Calculated properties

According to HSE06, a neutral Mg-on-Mn antisite (site 1 of 2) in MgMn2P2O8F2 (space group P1) (30-atom cell, from the pure elements) has an E<sub>f</sub> of -0.9 eV.

According to r2SCAN, a neutral vacant germanium site (site 5 of 9) in ordered Sn<sub>0.0625</sub>Ge<sub>0.5625</sub>Si<sub>0.375</sub> (space group R3m) (48-atom supercell, referenced to the pure elements) (remark: doubtful) has an E<sub>f</sub> of 2.9 eV.

At the HSE06 level, neutral indium on the gallium site in ordered In<sub>0.5</sub>Ga<sub>0.5</sub>As (space group P-4m2) (32-atom supercell, referenced to the pure elements) (remark: doubtful: it includes the strain energy of another functional's geometry) shows an E<sub>f</sub> of 0.2 eV.

At the PET-MAD-S 1.6 (machine-learned potential) level, a neutral vacant strontium site in Ba<sub>3</sub>SrPt<sub>3</sub> (space group R-3) (28-atom supercell, referenced to the pure elements) shows an E<sub>f</sub> of 2.4 eV.

According to MS-PBEl, a neutral Se-on-Sn antisite in a sheet of Pd5SnSe2 (32-atom cell, from the pure elements) (remark: doubtful: it includes the strain energy of another functional's geometry) has an E<sub>f</sub> of 2.7 eV.

According to PET-OMat-S (machine-learned potential), neutral nickel on the scandium site (10-fold site) in Sc<sub>2</sub>Ni<sub>2</sub>BiSb (space group R3m) (24-atom supercell, referenced to the pure elements) has an E<sub>f</sub> of 3.0 eV.

According to PBEsol, a neutral vacant phosphorus site (next to 1 Al and 3 In) in ordered In<sub>0.625</sub>Al<sub>0.375</sub>P<sub>0.375</sub>As<sub>0.625</sub> (space group Pm) (32-atom supercell, referenced to the pure elements) has an E<sub>f</sub> of 2.3 eV.

According to HSE06, neutral aluminum on the copper site in TiCuAl (space group P-6m2) (36-atom supercell, referenced to the pure elements) (remark: doubtful: it includes the strain energy of another functional's geometry) has an E<sub>f</sub> of -0.6 eV.

At the LDA level, a neutral Sb-on-As antisite (site 4 of 5) in In3Al4As5Sb2 (space group Cm) (42-atom cell, from the pure elements) (remark: doubtful: it includes the strain energy of another functional's geometry) shows an E<sub>f</sub> of 0.3 eV.

At the PBEsol level, a neutral vacant nickel site in Zr<sub>2</sub>RhNiCu<sub>2</sub>In<sub>2</sub> (space group P-4m2) (32-atom supercell, referenced to the pure elements) shows an E<sub>f</sub> of 1.2 eV.

At the r2SCAN level, a neutral vacant ruthenium site (site 3 of 3) in TaRu<sub>3</sub> (space group C2/m) (supercell of 32 atoms, under tantalum-rich conditions) shows an E<sub>f</sub> of 2.4 eV.

At the r²SCAN+SOC level, a neutral vacant palladium site in TaPdCu<sub>4</sub> (space group F-43m) (24-atom supercell, referenced to the pure elements) shows an E<sub>f</sub> of 3.3 eV.

At the MACE-MPA-0 (machine-learned potential) level, a neutral vacant tellurium site (site 4 of 6) in Cd<sub>2</sub>ZnTe<sub>3</sub> (space group Pm) (24-atom supercell, referenced to the pure elements) shows an E<sub>f</sub> of 2.5 eV.

According to HSE06, a neutral W interstitial in VNbW2O10 (space group P4mm) (28-atom cell, from the pure elements) (remark: doubtful: it includes the strain energy of another functional's geometry) has an E<sub>f</sub> of 3.7 eV.

According to r2SCAN, a neutral vacant aluminum site (site 1 of 2) in Ti<sub>2</sub>TaRu<sub>6</sub>Al<sub>3</sub> (space group P-3m1) (36-atom supercell, referenced to the pure elements) has an E<sub>f</sub> of 5.4 eV.

According to PBEsol, a neutral V vacancy in VF3 (space group Pm-3m) (32-atom cell, F-rich) has an E<sub>f</sub> of -7.7 eV.

According to r²SCAN+D4, neutral indium on the selenium site (site 7 of 8) in ordered In<sub>0.875</sub>Ga<sub>0.125</sub>Se (space group P3m1) (48-atom supercell, referenced to the pure elements) (remark: doubtful) has an E<sub>f</sub> of 3.3 eV.

At the rev-vdW-DF2 level, a neutral vacant selenium site (next to 4 Hg) in CdHg<sub>5</sub>Se<sub>2</sub>Te<sub>4</sub> (space group Cm) (36-atom supercell, referenced to the pure elements) (remark: doubtful: it includes the strain energy of another functional's geometry) shows an E<sub>f</sub> of 0.7 eV.

At the TPSS level, a neutral vacant silicon site (next to 2 Ge and 2 Si) in ordered Ge<sub>0.625</sub>Si<sub>0.375</sub> (space group P-4m2) (supercell of 32 atoms, under germanium-rich conditions) (remark: doubtful: it includes the strain energy of another functional's geometry) shows an E<sub>f</sub> of 2.6 eV.

According to r²SCAN+D3(BJ)-ATM, neutral palladium on the germanium site in Ca<sub>3</sub>PdGa<sub>3</sub>Ge<sub>2</sub> (space group P31m) (54-atom supercell, referenced to the pure elements) (remark: doubtful: it includes the strain energy of another functional's geometry) has an E<sub>f</sub> of -0.2 eV.

At the r²SCAN+D3(BJ)+SOC level, neutral palladium on the gold site in Pd<sub>5</sub>AuIn<sub>4</sub> (space group P4/mmm) (40-atom supercell, referenced to the pure elements) (remark: doubtful: it includes the strain energy of another functional's geometry) shows an E<sub>f</sub> of 0.0 eV.

According to HSE06, a neutral vacant bismuth site in Mg<sub>2</sub>BiO<sub>4</sub> (space group I4<sub>1</sub>/amd) (28-atom supercell, referenced to the pure elements) (remark: doubtful: it includes the strain energy of another functional's geometry) has an E<sub>f</sub> of 7.5 eV.

According to PET-MAD-S 1.6 (machine-learned potential), neutral selenium on the platinum site in PtSeTe (space group P2<sub>1</sub>/m) (24-atom supercell, referenced to the pure elements) (remark: doubtful: it relaxed to a cell whose proportions differ from the given one's by over 8%) has an E<sub>f</sub> of 2.0 eV.

At the HSE06 level, a neutral fluorine interstitial defect in CdCoC<sub>2</sub>O<sub>6</sub> (space group R-3) (40-atom supercell, referenced to the pure elements) (remark: doubtful: it includes the strain energy of another functional's geometry) shows an E<sub>f</sub> of 0.9 eV.